Calculated properties

[r2SCAN+rVV10] orthorhombic CdAs₂ (space group Pna2₁, orthorhombic): gap slope with pressure = 58.0 meV/GPa, calculated gap slope with log volume = -3.05 eV, calculated least direct gap slope with log volume = -2.67 eV, hydrostatic bulk modulus = 52.6 GPa
[r2SCAN meta-GGA] orthorhombic InB₄O₇ (space group Pmn2₁, orthorhombic): gap slope with pressure = -1.9 meV/GPa, calculated gap slope with log volume = 0.27 eV, calculated least direct gap slope with log volume = 0.41 eV, log moment slope with log volume = 0.14, hydrostatic bulk modulus = 144 GPa